DFT results

[PET-OMAD-S+D3(BJ) (machine-learned potential)] GaInO3 in R3c, (11-20) face, 7.9 Å thick: surface energy = 1.62 J/m2
[PBE+U] PtCoO2 delafossite, (11-20) face, 5.6 Å thick (remark: doubtful: it includes the strain energy of another functional's geometry): surface energy = 1.67 J/m2